Calculated properties

## Si₃₂P₄O₇₄ model of phosphosilicate glass with one phosphorus atom per eight silicon atoms, reaction Si-O + H2S → Si-SH + H-O of one molecule with one Si-O bond, one bond chosen as representative, 1.61 Å long, coordination 4 O at the attacked Si and 2 Si at the leaving O, angle at that O 158°
r2SCAN on r2SCAN+rVV10 geometries results
remark: barely checked against measurements; the glass is a bond-switching model; probably about 0.2 eV too low, to judge by coupled cluster on molecules
transition-state energy (relative to the free gas and the empty glass): 2.69 eV
activation barrier (from the molecule's lowest state beside the bond): 2.56 eV

## HfSiO₄ in non-crystalline form, reaction Hf-O + H2S → Hf-SH + H-O of one molecule with one Hf-O bond, one typical bond, r = 2.02 Å, θ(Hf–O–Hf) = 113°/147° to it, nearest neighbors of attacked Hf: 6 O, of leaving O: 3 Hf
r2SCAN+rVV10 results
remark: barely checked against measurements; a learned potential made the glass; other bonds change too; probably about 0.2 eV too low, to judge by coupled cluster on molecules; the search is unsure in glasses with a metal; the attacked bond doesn't fully break; includes a lasting rearrangement of the glass
transition-state energy (relative to the free gas and the empty glass): 1.41 eV

## CaMgSi₂O₆ in non-crystalline form, reaction Ca-O + H2 → Ca-H + H-O of one molecule with one Ca-O bond, single 2.31 Å bond chosen for low ETS, 6 O around the attacked Ca, 1 Si and 2 Ca around the leaving O, whose other bonds make 108° and 132° with this one
r2SCAN+rVV10 results
remark: barely checked against measurements; a learned potential made the glass; other bonds change too; probably about 0.2 eV too low, to judge by coupled cluster on molecules; the search is unsure in glasses with a metal; the attacked bond doesn't fully break
transition-state energy (relative to the free gas and the empty glass): 0.88 eV
activation barrier (from the molecule's lowest state beside the bond): 0.91 eV

## (110) surface of silicon with one F atop every top-layer Si atom, etch step (*Si)SiF3 + Cl(g) → *Si• + SiClF3(g) (Cl• breaking the last Si-Si back bond; once the site has reacted with 2 F2), cell area 1.25 nm²
r2SCAN+rVV10 results
remark: this method missed its lab check on barriers; a barrierless path may exist; semilocal DFT tends to lower or remove radicals' barriers; without the halogen atom's spin-orbit coupling
transition-state energy (relative to the separated reactants): 0.07 eV

## hydroxylated monoclinic HfO2(-111), with 2.3 terminal OH and 2.3 bridging OH per nm², reaction O-H* + Cu(hfac)(vtms) → O-Cu(vtms)* + Hhfac (first ligand exchange; vtms = vinyltrimethylsilane), 1.31 nm² cell
rev-vdW-DF2//r2SCAN+rVV10 results
remark: r2SCAN+rVV10 missed its lab check on barriers; a higher saddle may lie on the way; a lower path may exist
transition-state energy (relative to the separated reactants): 0.26 eV
reverse barrier (from the adsorbed products): 0.03 eV

## borosilicate glass (Si₃₀B₈O₇₂ model, Si:B = 15:4), reaction Si-O + NH3 → Si-NH2 + H-O of one molecule with one Si-O bond, one bond chosen as representative, 1.61 Å long, coordination 4 O at the attacked Si and 2 Si at the leaving O, angle at that O 153°
r2SCAN+rVV10 results
remark: barely checked against measurements; the glass is a bond-switching model; probably about 0.2 eV too low, to judge by coupled cluster on molecules
transition-state energy (relative to the free gas and the empty glass): 1.62 eV

## amorphous SiOₓ with x = 1.75 (modelled as Si40O70), reaction Si-Si + HCl → Si-Cl + H-Si of one molecule with one Si-Si bond, at one 2.29 Å bond picked as typical, with the attacked Si bonded to 3 O and 1 Si, and the leaving Si to 3 O and 1 Si at angles of 108°, 109° and 111° to the bond
PBE0-D3(BJ) on r2SCAN+rVV10 geometries results
remark: barely checked against measurements; the glass is a bond-switching model; other bonds change too; probably about 0.2 eV too low, to judge by coupled cluster on molecules
transition-state energy (relative to the free gas and the empty glass): 1.82 eV
activation barrier (from the molecule's lowest state beside the bond): 2.23 eV

## As₂Se₃ in non-crystalline form, reaction Se-Se + HF → Se-F + H-Se of one molecule with one Se-Se bond, one 2.37 Å bond taken as representative, with the attacked Se bonded to 1 Se and 1 As and the leaving Se bonded to 1 Se and 1 As at an angle of 90° to the bond
rev-vdW-DF2 on r2SCAN+rVV10 geometries results
remark: barely checked against measurements; a learned potential made the glass; other bonds change too; probably about 0.2 eV too low, to judge by coupled cluster on molecules
transition-state energy (relative to the free gas and the empty glass): 1.37 eV
activation barrier (from the molecule's lowest state beside the bond): 1.68 eV

## Si₄₀O₄₀N₁₈C₁₀H₁₄ model of amorphous SiOCN with 11 at.% hydrogen, reaction Si-O + HBr → Si-Br + H-O of one molecule with one Si-O bond, lowest of all such bonds tested
rev-vdW-DF2 on r2SCAN+rVV10 geometries results
remark: barely checked against measurements; the glass is a bond-switching model; probably about 0.2 eV too low, to judge by coupled cluster on molecules
transition-state energy (relative to the free gas and the empty glass): 0.33 eV

## TiO₂ in non-crystalline form, reaction Ti-O + HCl → Ti-Cl + H-O of one molecule with one Ti-O bond, lowest of all such bonds tested
PBE0-D3(BJ) on r2SCAN+rVV10 geometries results
remark: barely checked against measurements; a learned potential made the glass; probably about 0.2 eV too low, to judge by coupled cluster on molecules; the search is unsure in glasses with a metal; the molecule may have easier ways to react; the attacked bond doesn't fully break
transition-state energy (relative to the free gas and the empty glass): 0.30 eV

## Na₂Si₂O₅ in non-crystalline form, reaction Si-O + HF → Si-F + H-O of one molecule with one Si-O bond, attack on Si with 4 O ligands, at one bond of length 1.57 Å selected for a low TS, leaving O attached to 1 Si and 3 Na at 94°, 99° and 127° relative to the bond
PBE0-D3(BJ) on r2SCAN+rVV10 geometries results
remark: barely checked against measurements; a learned potential made the glass; other bonds change too; probably about 0.2 eV too low, to judge by coupled cluster on molecules; the search is unsure in glasses with a metal; the attacked bond doesn't fully break; a higher saddle may lie on the way
transition-state energy (relative to the free gas and the empty glass): -0.63 eV

## Si₃₀C₁₀O₅₅H₃₀ supercell representing OSG (SiCOH) with 1 terminal methyl per 3 Si, reaction Si-CH3 + CH3OH → Si-OCH3 + CH4 of one molecule with one Si-CH3 bond, 3 typical bonds, averaged
r2SCAN+rVV10 results
remark: barely checked against measurements; the glass is a bond-switching model; probably about 0.2 eV too low, to judge by coupled cluster on molecules
transition-state energy (relative to the free gas and the empty glass): 1.54 eV
activation barrier (from the molecule's lowest state beside the bond): 1.92 eV

## InGaZnO₄ in non-crystalline form, reaction In-O + NH3 → In-NH2 + H-O of one molecule with one In-O bond, one representative 2.13 Å In–O bond, attacked In bonded to 5 O, leaving O bonded to 1 Ga, 2 Zn and 1 In at 110°, 114° and 116° to the bond
r2SCAN+rVV10 results
remark: barely checked against measurements; a learned potential made the glass; other bonds change too; probably about 0.2 eV too low, to judge by coupled cluster on molecules; the search is unsure in glasses with a metal
transition-state energy (relative to the free gas and the empty glass): 1.94 eV

## GeSe₂ in non-crystalline form, reaction Se-Se + HCl → Se-Cl + H-Se of one molecule with one Se-Se bond, at one 2.34 Å bond picked for a low transition state and for a low product, with the attacked Se bonded to 1 Se and 1 Ge, and the leaving Se to 1 Se and 1 Ge at an angle of 101° to the bond
rev-vdW-DF2 on r2SCAN+rVV10 geometries results
remark: barely checked against measurements; a learned potential made the glass; other bonds change too; probably about 0.2 eV too low, to judge by coupled cluster on molecules; the highest of 2 saddles; the attacked bond doesn't fully break; counted from a lower form of the glass
transition-state energy (relative to the free gas and the empty glass): 0.85 eV

## (110)-oriented Mo surface carrying 50% of a monolayer of O in threefold hollows with 2×1 ordering, reaction MoO2Cl2 → MoO2Cl* + Cl* (dissociative adsorption), surface supercell of 1.12 nm²
RPBE//r2SCAN+rVV10 results
remark: r2SCAN+rVV10 missed its lab check on barriers; a lower path may exist; its electronic state is in doubt; other bonds change too; the path was followed in a higher electronic state
transition-state energy (relative to the separated reactants): -0.02 eV
reverse barrier: 0.06 eV

## amorphous SiO₂ with a surface OH density of 4.1 nm⁻², etch step (*O)SiF3 + HCl(g) + NH3(g) → *OH + NH3(g) + SiClF3(g) (HCl breaking the last Si-O back bond, with NH3 as the proton's relay; once the site has reacted with 2 HF), surface Si with pre-reaction bonds to F of 1.56, 1.57 and 1.57 Å and to O of 1.60 Å, of which the 1.60 Å one breaks, lateral cell area 1.45 nm²
HSE06-D3(BJ)//r2SCAN+rVV10 with a CCSD(T) cluster correction results
remark: r2SCAN+rVV10 missed its lab check on barriers; a barrierless path may exist; a higher saddle may lie on the way; one patch of a glass that a learned potential made; one site of one small amorphous model; the saddle covers only a later part of the step; the surface is metastable, as it has a lower form
transition-state energy (relative to the separated reactants): -0.20 eV

## amorphous Si3N4 with 4.3 NH2 and 4.3 NH per nm², etch step (*N)2SiF2 + HF(g) → (*N)SiF3 + *NH (HF breaking the Si-N back bond, with a neighbouring group of the surface as the proton's relay; once the site has reacted with 1 HF), at the Si that starts bonded to F at 1.59, F at 1.61, N at 1.73 and N at 1.75 Å, whose 1.73 Å bond breaks, 1.16 nm² cell
r2SCAN+rVV10 results
remark: this method missed its lab check on barriers; its edge-sharing tetrahedra may be unusually reactive; one patch of a glass that a learned potential made; one site of one small amorphous model; the surface is metastable, as it has a lower form
transition-state energy (relative to the separated reactants): 1.17 eV
reverse barrier: 1.43 eV

## porous low-k organosilicate glass (SiCOH) with two methyl groups per three Si atoms (simulated as Si₂₇C₁₈O₄₅H₅₄), reaction Si-O + CH3OH → Si-OCH3 + H-O of one molecule with one Si-O bond, attack at the Si of one SiO3C1 unit, 1.64 Å bond picked for low saddle-point energy, leaving O shared by 2 Si with a bridging angle of 128°
r2SCAN+rVV10 results
remark: barely checked against measurements; the glass is a bond-switching model; probably about 0.2 eV too low, to judge by coupled cluster on molecules
transition-state energy (relative to the free gas and the empty glass): 0.83 eV
activation barrier (from the molecule's lowest state beside the bond): 1.29 eV

## non-crystalline SiC hydrogenated to 42 at.% H (cell formula Si₄₀C₄₄H₆₀), reaction Si-C + HCl → Si-Cl + H-C of one molecule with one Si-C bond, a 1.89-Å bond chosen so that the product is low in energy, with 4 C on the attacked Si and 1 H plus 3 Si on the leaving C at 84°, 113° and 116° to the bond
PBE0-D3(BJ) on r2SCAN+rVV10 geometries results
remark: barely checked against measurements; the glass is a bond-switching model; probably about 0.2 eV too low, to judge by coupled cluster on molecules
transition-state energy (relative to the free gas and the empty glass): 1.52 eV
activation barrier (from the molecule's lowest state beside the bond): 1.53 eV

## organosilicate glass (SiCOH) with CH2 as a quarter of its bridges (modelled as Si32C16O48H32), reaction Si-C + HBr → Si-Br + H-C of one molecule with one Si-C bond, mean over 3 typical bonds
PBE0-D3(BJ) on r2SCAN+rVV10 geometries results
remark: barely checked against measurements; the glass is a bond-switching model; probably about 0.2 eV too low, to judge by coupled cluster on molecules
transition-state energy (relative to the free gas and the empty glass): 1.54 eV
activation barrier (from the molecule's lowest state beside the bond): 1.84 eV

## In₂O₃ in non-crystalline form, reaction In-O + H2S → In-SH + H-O of one molecule with one In-O bond, one typical site: 2.1 Å bond, attacked In with 5 O neighbors, leaving O with 4 In neighbors, angles to the bond 99°, 106° and 126°
r2SCAN+rVV10 results
remark: barely checked against measurements; a learned potential made the glass; other bonds change too; probably about 0.2 eV too low, to judge by coupled cluster on molecules; the search is unsure in glasses with a metal; includes a lasting rearrangement of the glass
transition-state energy (relative to the free gas and the empty glass): 3.87 eV

## In-adatom-stabilized clean InN(0001)-(2×2) surface, reaction Al(CH3)3(g) → Al(CH3)2* + CH3* (dissociative adsorption; Al(CH3)2 goes to the In rest atom and CH3 to the In adatom) at an adatom and the nearest rest atom (bare In and bare In), surface supercell of 1.30 nm²
RPBE//r2SCAN+rVV10 results
remark: r2SCAN+rVV10 missed its lab check on barriers; its electronic state is in doubt
transition-state energy (relative to the separated reactants): 0.27 eV

## amorphous Ta2O5, reaction Ta-O + HBr → Ta-Br + H-O of one molecule with one Ta-O bond, at one 2.01 Å bond picked for a low transition state, with the attacked Ta bonded to 5 O, and the leaving O to 3 Ta at angles of 100° and 141° to the bond
rev-vdW-DF2 on r2SCAN+rVV10 geometries results
remark: barely checked against measurements; a learned potential made the glass; probably about 0.2 eV too low, to judge by coupled cluster on molecules; the search is unsure in glasses with a metal; the attacked bond doesn't fully break
transition-state energy (relative to the free gas and the empty glass): 0.72 eV
activation barrier (from the molecule's lowest state beside the bond): 0.32 eV

## amorphous Si₄₄O₆₆ cell representing SiOₓ at x = 1.5, reaction Si-Si + H2 → Si-H + H-Si of one molecule with one Si-Si bond, at one 2.41 Å bond picked as typical, with the attacked Si bonded to 4 Si, and the leaving Si to 2 O and 2 Si at angles of 102°, 110° and 118° to the bond
r2SCAN on r2SCAN+rVV10 geometries results
remark: barely checked against measurements; the glass is a bond-switching model; other bonds change too; probably about 0.2 eV too low, to judge by coupled cluster on molecules
transition-state energy (relative to the free gas and the empty glass): 2.26 eV
activation barrier (from the molecule's lowest state beside the bond): 2.31 eV